First-principles data

Compound	Case	Functional	Remark	Result
uncovered (0001) face of cobalt	surface Co atom (bonded to H and 9 Co; level with the adsorbate-free surface's top heavy atom; one of 2 alike) beside the adsorbed product of the step OH* → O* + H* (earlier: OH is adsorbed alone), coverage 1.19 per nm²	r²SCAN ΔSCF on r²SCAN+rVV10 geometries	its calibration, in a metal, may not carry over; the product may have lower forms; about the mean of a spin-split line	Co 2p3/2 BE (vs. EF, one-point calibration to experiment) 778.31 eV
adsorbate-free β-Si3N4(0001)	Co atom (bonded to 7 C, and to Si of the surface) of intact adsorbed CoCp(CO)2, coverage 0.67 per nm²	HSE06 ΔSCF on r²SCAN+rVV10 geometries	its lab check passed, but had no case like this; the surface is metastable, as it has a lower form; its calibration, in a metal, may not carry over; less sure for a transition metal in a compound	Co 2p3/2 core ionization energy (relative to the vacuum level of the surface with no adsorbate, calibrated using one experimental peak) 786.17 eV